First-principles data

hexagonal SnCuPd2 (space group P-6m2, #187) / PET-OMat-S (machine-learned potential) / ΔE_f: -0.18 eV per atom
monoclinic SnPbK2O3 (space group C2, #5) / SevenNet-l3i5 (machine-learned potential) / ΔE_f: -1.37 eV per atom
rhombohedral ordered Cd0.5Zn0.5Te (space group R-3m, #166) / RPBE (remark: doubtful: it includes the strain energy of another functional's geometry) / ΔE_f: -0.21 eV per atom
monoclinic AlGaBN3 (space group Cm, #8) / MACE-MPA-0+D3(BJ) (machine-learned potential) / ΔE_f: -0.65 eV per atom
orthorhombic ordered Hf0.8Ti0.2C (space group Immm, #71) / LDA (remark: doubtful: it includes the strain energy of another functional's geometry) / ΔE_f: -0.97 eV per atom
rhombohedral Zn6S4TeSe (space group R3, #146) / MACE-MPA-0 (machine-learned potential) / ΔE_f: -0.71 eV per atom
tetragonal Au2SrAs2 (space group P4/nmm, #129) / revPBE (remark: doubtful: it includes the strain energy of another functional's geometry) / ΔE_f: -0.47 eV per atom
orthorhombic VWO4 (space group Cmmm, #65) / GGA-PBE / ΔE_f: -2.15 eV per atom
cubic Ru2Mn2O7 (space group Fd-3m, #227) / PBE+U / ΔE_f: -1.65 eV per atom
tetragonal NbHfMg2O6 (space group P4/mmm, #123) / GGA-PBE (remark: doubtful: it includes the strain energy of another functional's geometry) / ΔE_f: -2.38 eV per atom
cubic double perovskite Sr2MnWO6 (space group Fm-3m) / GGA-PBEsol (remark: doubtful) / ΔE_f: -2.48 eV per atom
tetragonal HfZrPb2O6 (space group I4mm, #107) / GGA-PBE (remark: doubtful: it includes the strain energy of another functional's geometry) / ΔE_f: -2.54 eV per atom
monoclinic Rb2Ge2Br3I3 (space group Cm, #8) / LAK (remark: doubtful: it includes the strain energy of another functional's geometry) / ΔE_f: -1.13 eV per atom
hexagonal ReMoS2Te2 (space group P-6m2, #187) / PBE+D3(BJ) / ΔE_f: -0.29 eV per atom
Li3PS2Se2 (space group P-421m), Cmm2 order with 29% unlike pairs / r2SCAN+SOC (remark: doubtful: it includes the strain energy of another functional's geometry) / ΔE_f: -0.99 eV per atom
BiO2 (space group P42/mnm), started as Imma / r2SCAN+rVV10 / ΔE_f: -1.13 eV per atom
trigonal MoZrN2 (space group P3m1, #156) / SCAN (remark: doubtful: it includes the strain energy of another functional's geometry) / ΔE_f: -0.95 eV per atom
monoclinic InScY2N4 (space group C2/m, #12) / LDA / ΔE_f: -1.65 eV per atom
Cs4As3Cl3 (space group Cm) / LDA / ΔE_f: -1.29 eV per atom
rhombohedral PbSnSi6 (space group R3m, #160) / LDA / ΔE_f: 0.21 eV per atom
monoclinic CdSiN2 (space group Cm, #8) / MACE-MPA-0 (machine-learned potential) / ΔE_f: -0.20 eV per atom
hexagonal Pt6GeSi2 (space group P-6, #174) / rev-vdW-DF2 / ΔE_f: -0.47 eV per atom
monoclinic InSc3O6 (space group Pc, #7) / r²SCAN (remark: doubtful: it includes the strain energy of another functional's geometry) / ΔE_f: -3.32 eV per atom
PtSSe (space group P3m1), P3m1 order with 12% unlike pairs / MACE-MPA-0+D3(BJ) (machine-learned potential) / ΔE_f: -0.40 eV per atom